Calculated properties

LC-ωPBE-D3(BJ)/SMD//B3LYP-D4 gives neutral Si–C bond hydrolysis in Si(NH2)3–CH2SiH3 (SiCN cluster model) in water (associative mechanism, in pure water, 3 extra water molecules treated explicitly) (remark: this method missed its lab check) a G_rel of the product complex (25 °C, reference: infinitely separated reactants) of -101.5 kJ/mol.
ωB97M-V/C-PCM//B3LYP-D4 predicts that wet-chemical scission of the organosilicate low-k model compound Si(CH3)(OH)2–OSiH3 at its Si–O bond by HF combined with HCl in aqueous medium (3 additional explicit water molecules, 1 M preassociated etchant, associative pathway) (remark: this method missed its lab check) has a G_rel of the product complex (25 °C, reference: infinitely separated reactants) of 0.9 kJ/mol.
LC-ωPBE-D3(BJ)/SMD//B3LYP-D4 gives the aqueous cleavage of the Sn-O bond of Sn(OH)3-OGa(OH)2(H2O) (a cluster model of an oxide of In, Ga, Zn or Sn, such as IGZO or ITO) by HCl (reactants plus 3 explicit H2O, preformed etchant complex conc. 1 M, incoming group attaches to the metal first) (remark: this method missed its lab check; includes the metal's uptake of water; the metal may hold too few waters; forms with a further bridge, which can be much lower, were left out) a G_rel of the product complex (25 °C, reference: infinitely separated reactants) of -71.6 kJ/mol.
r²SCAN-D4/SMD//B3LYP-D4 gives Si–O bond scission via acidic hydrolysis with H3O⁺(aq) in the SiF3–OB(OH)2 cluster model of borosilicate glass (3 additional explicit water molecules, 1 M etchant, associative mechanism) (remark: this method missed its lab check; probably too high, as the hydronium must stay beside the bond) a G_rel of the product complex (25 °C, reference: infinitely separated reactants) of 34.8 kJ/mol.
PBE0-D3(BJ)/SMD//B3LYP-D4 predicts that the cleavage of the SiH(OH)-Si backbond by OH⁻ in water on an edge of the H-capped Si10 cage model of Si(100) (3 additional explicit water molecules, 1 M etchant, associative mechanism) (remark: this method missed its lab check) has a G_rel of the product complex (25 °C, reference: infinitely separated reactants) of -63.2 kJ/mol.
PBE0-D3(BJ)/SMD//B3LYP-D4 gives the aqueous cleavage of the Ge-Ge bond of Ge(OH)2-Ge on an edge of a ten-atom cage cut from germanium and capped with H, as on a (100) face (a cluster model of germanium) by HF (3 additional explicit water molecules, 1 M etchant, associative mechanism) (remark: this method missed its lab check) a G_rel of the product complex (25 °C, reference: infinitely separated reactants) of 21.3 kJ/mol.
r²SCAN-D4/SMD//B3LYP-D4 predicts that the aqueous cleavage of the Si-N bond of Si(NHSiH3)2(NH2)-NHSiH3 (a cluster model of silicon nitride) by water (helped by H3PO4) (3 further explicit waters, etchant at 1 mol/L, associative path) (remark: this method missed its lab check) has a G_rel of the product complex (25 °C, reference: infinitely separated reactants) of -44.3 kJ/mol.
LC-ωPBE-D3(BJ)/SMD//B3LYP-D4 predicts that the aqueous cleavage of the Si-H bond of Si(OH)3-H by OH⁻ (3 further explicit waters, etchant at 1 mol/L, associative path) (remark: this method missed its lab check) has a G_rel of the product complex (25 °C, reference: infinitely separated reactants) of -89.4 kJ/mol.
LC-ωPBE-D3(BJ)/SMD//B3LYP-D4 predicts that the aqueous cleavage of the Si-O bond of Si(OH)3-OB(OH)2 (a cluster model of borosilicate glass) by water (helped by H3PO4) (3 further explicit waters, etchant at 1 mol/L, associative path) (remark: this method missed its lab check) has a G_rel of the product complex (25 °C, reference: infinitely separated reactants) of 26.9 kJ/mol.
PBE0-D3(BJ)/SMD//B3LYP-D4 gives the aqueous cleavage of the Al-N bond of Al(OH)2(H2O)-NHAl(OH)2(H2O) (a cluster model of AlN) by H2O2 (keeping its O-O bond) (microsolvated by 3 extra waters, 1 mol/L etchant, metal binds the entering ligand first) (remark: this method missed its lab check; includes the metal's uptake of water; the metal may hold too few waters; forms with a further bridge, which can be much lower, were left out) a G_rel of the product complex (25 °C, reference: infinitely separated reactants) of -27.8 kJ/mol.
LC-ωPBE-D3(BJ)/SMD//B3LYP-D4 gives Si–N bond cleavage by aqueous H2F3⁻ in the silicon nitride cluster model Si(NH2)2F-NHSiH3 (3 additional explicit water molecules, 1 M etchant, associative mechanism) (remark: this method missed its lab check) a G_rel of the product complex (25 °C, reference: infinitely separated reactants) of -68.0 kJ/mol.
ωB97M-V/SMD//B3LYP-D4 gives Si-Si scission by OH⁻(aq) (Si model cluster: SiH2(OH)-Si(OH)3) (3 additional explicit water molecules, 1 M etchant, associative mechanism) (remark: this method missed its lab check) a G_rel of the product complex (25 °C, reference: infinitely separated reactants) of -147.4 kJ/mol.